Calculated properties

When BaAuZn in P63/mmc is calculated with r2SCAN, the calculated density is 7.94 g/cm^3, the decomposition energy ΔE_d (compound minus competing phases) is -2 meV/atom, the atomization energy per atom is 2.90 eV atom⁻¹ and the density of states at the Fermi level is 0.71 per eV per atom.
When MgZn4Te5 in P3m1 is calculated with r2SCAN, the calculated density is 5.18 g/cm^3, the decomposition energy ΔE_d (compound minus competing phases) is 16 meV/atom and the atomization energy per atom is 2.54 eV atom⁻¹.
We ran r2SCAN on Na3Ca2Cl7 in Cmc21 and found that its calculated density is 2.15 g/cm^3, its decomposition energy ΔE_d (compound minus competing phases) is 22 meV/atom and its atomization energy per atom is 3.77 eV atom⁻¹.
We ran r2SCAN+U on orthorhombic gallium iron oxide and found that its calculated density is 5.51 g/cm^3 and its decomposition energy ΔE_d (compound minus competing phases) is 10 meV/atom. Measurements on it find a density of 5330 kg/m³, or 5.33 g/cm³.
When Zr3TiO8 in I-42m is calculated with r2SCAN+rVV10, the calculated density is 5.66 g/cm^3, the decomposition energy ΔE_d (compound minus competing phases) is 18 meV/atom and the atomization energy per atom is 7.48 eV atom⁻¹.
We ran r2SCAN on Sc5As2 in C2/c (no spin) and found that its calculated density is 4.14 g/cm^3, its atomization energy per atom is 4.60 eV atom⁻¹ and its density of states at the Fermi level is 1.006 per eV per atom.
When Ti3InO in Cmcm is calculated with r2SCAN, the calculated density is 6.13 g/cm^3, the decomposition energy ΔE_d (compound minus competing phases) is 26 meV/atom, the atomization energy per atom is 5.13 eV atom⁻¹ and the density of states at the Fermi level is 0.53 per eV per atom.
When NaErMo2O8 in I-4 is calculated with r2SCANh, the calculated density is 5.75 g/cm^3 and the decomposition energy ΔE_d (compound minus competing phases) is -26 meV/atom. Experimentally, NaErMo2O8 (tetragonal, I41/a) has a density of 5.59 g/cm³ (theoretical density from crystal structure).